First-principles data

tetragonal TiAg₂MgSe₄ (I4̄, No. 82) by TASK (remark: doubtful) -> CBM effective mass 1.27 m0